crystal	space group	system	method	remark	energy of substitution [eV]
SnSi₃	P-4m2	Ga incorporated on the Sn sublattice (GaSn) (site 2 of 2), 1/6 substitution	PET-OMat-S (machine-learned potential)	-	-0.2
In₂Al	C2/c	Ge incorporated on the Al sublattice (GeAl), 1/8 substitution	BLYP	doubtful: it includes the strain energy of another functional's geometry	0.4